Calculated properties

dehydrated a-SiO2 surface carrying free OH groups (1.4 per nm²) alongside strained, exposed Si atoms, surface O atom (bonded to 2 Si, and to Hf of the adsorbate; 0.8 Å below the adsorbate-free surface's top heavy atom) beside intact adsorbed Hf(OMe)4, areal coverage of 0.69 per square nanometer
functional: r²SCAN on r²SCAN+rVV10 geometries
remark: one small patch, and a learned potential made the glass; the surface is metastable, as it has a lower form; at best metastable, as a reacted form is lower
Bader charge of O (ground state): -1.52 e
Bader charge of O (with the core hole, counting its charge): -0.89 e

InGaZnO4 (space group P2/m), Mg on Zn's site next to Si on Ga's site, Ga and Zn ordered in rows, charge +1
functional: r2SCAN meta-GGA
Bader charge of O (one atom 0.8 Å from the defect's centre): -1.57 e
Bader charge of O (one atom 2.3 Å from the defect's centre): -1.49 e
Bader charge of O (one atom 2.4 Å from the defect's centre): -1.49 e
Bader charge of O (one atom 2.5 Å from the defect's centre): -1.34 e
Bader charge of O (one atom 2.6 Å from the defect's centre): -1.37 e
Bader charge of O (one atom 2.8 Å from the defect's centre): -1.34 e